Ca₂IrAl₃ (R3̄m) by r²SCAN → density of states at the Fermi energy including spin-orbit interaction 0.44 per eV per atom, cohesion energy calculated with SO coupling 4.10 eV per atom